DFT results

In5P4Sb [Cm] / GGA-PBEsol / θ_D from elastic constants 266.1 K